When an excess Co atom in non-crystalline La2O3 (averaged over cells with only the lowest-energy site of each counted) is calculated with DD-PBE0 on r2SCAN geometries (remark: not checked against measurements; a learned potential made the glass; charge or spin leaves the guest in some cells; this method may prefer other sites), the transition level above valence band (+1/0) is 4.27 eV.